Calculated properties

formula  symmetry  system  method  remark  result
NiRu2Y3  P4/mmm  (101) facet, 9.6 Å film  r2SCAN meta-GGA  -  electronic density of states near the Fermi level (within about 0.2 eV) 0.626 states/eV per atom
ordered Ta0.5Nb1.5C  Pmn2_1  (100) facet, 9.2 Å film  HSE06 hybrid DFT  -  electronic density of states near the Fermi level (within about 0.2 eV) 0.378 states/eV per atom
Pd3Se2  R32  (0001) facet, 13.0 Å film  r2SCAN meta-GGA  -  electronic density of states near the Fermi level (within about 0.2 eV) 0.649 states/eV per atom
GaRh2V  I4/mmm  (100) facet, 7.8 Å film  HISS  -  electronic density of states near the Fermi level (within about 0.2 eV) 0.330 states/eV per atom; spin polarization ratio near the Fermi energy -10.22 %; maximum local spin moment 2.335 μ_B
In3NiMg3Ge2  P-62m  -  DFT-LDA  -  electronic density of states near the Fermi level (within about 0.2 eV) 0.291 states/eV per atom
MnRh3Ga2  P-3m1  (11-20) surface, 6.3 Å film  HSE06 hybrid DFT  -  electronic density of states near the Fermi level (within about 0.2 eV) 0.199 states/eV per atom; spin polarization ratio near the Fermi energy 4.27 %; maximum local spin moment 4.397 μ_B
NbSn3S8  C2/m  sheet, 1 layer  rVV10  -  electronic density of states near the Fermi level (within about 0.2 eV) 0.193 states/eV per atom
AuCaBa2  R3m  (11-20) facet, 8.9 Å film  HSE06 hybrid DFT  -  electronic density of states near the Fermi level (within about 0.2 eV) 0.977 states/eV per atom
YSn3  -  (111) film, about 11 Å thick, with Ga for the outermost Sn  AM05  doubtful  electronic density of states near the Fermi level (within about 0.2 eV) 0.507 states/eV per atom
Ga2Pd3Mg3  Cmcm  (110) facet, 7.7 Å film  r2SCAN meta-GGA  -  electronic density of states near the Fermi level (within about 0.2 eV) 0.393 states/eV per atom
ZnRhMg  -  film, in (001) orientation,, about 14 Å thick (on the ordered crystal's own axes), with Cd for the outermost Mg  rev-vdW-DF2  -  electronic density of states near the Fermi level (within about 0.2 eV) 0.457 states/eV per atom
Zn2LaMg2  -  film, in (100) orientation,, about 9 Å thick (on the ordered crystal's own axes)  LDA+SOC  -  electronic density of states near the Fermi level (within about 0.2 eV) 0.838 states/eV per atom
Au3Ba4  -  film, in (10-11) orientation,, about 9 Å thick  DFT (PBEsol)  -  electronic density of states near the Fermi level (within about 0.2 eV) 0.975 states/eV per atom
InAgAu2Sb  P3m1  (11-20) facet, 4.3 Å film  r2SCAN+SOC  -  electronic density of states near the Fermi level (within about 0.2 eV) 0.191 states/eV per atom
Ir2Sn3  C2/c  (010) surface, 6.0 Å film  HSE06 hybrid DFT  -  electronic density of states near the Fermi level (within about 0.2 eV) 0.307 states/eV per atom
NbZrN  P4/nmm  -  HSE12s  -  electronic density of states near the Fermi level (within about 0.2 eV) 0.380 states/eV per atom